Within HSE06, MgNi2O3 (P4/mmm) is found to have a net magnetic moment μ of 0.00 μB per atom.
Within HSE06, Ba3PdV4(PO4)8 (P1) is found to have an E_form of -2.53 eV/atom.
Within r2SCAN, a (0001)-oriented surface of trigonal SSeZr (P-3m1, trigonal) is found to have a surface energy σ of 0.04 J/m^2.
Within r2SCAN, orthorhombic CaGe₂Rh₃ (Imma, orthorhombic) is found to have a net magnetic moment μ of 0.00 μB per atom.